rock-salt NbC (space group Fm-3m), +1.6% biaxial strain in the (001) plane; optB88-vdW; density of states within about 0.2 eV of the Fermi level 0.396 states/eV per atom; mean Fermi velocity 7.628 10⁵ m/s; energy relative to the unstrained cell 12.31 meV/atom; mean in-plane stress, positive in tension 10.48 GPa
orthorhombic Co<sub>2</sub>Pd<sub>4</sub>Si<sub>3</sub> (space group Amm2), spins ferromagnetic; PW91; density of states within about 0.2 eV of the Fermi level 0.582 states/eV per atom; spin polarisation near the Fermi level -22.74 %; largest spin moment on one atom 0.405 μB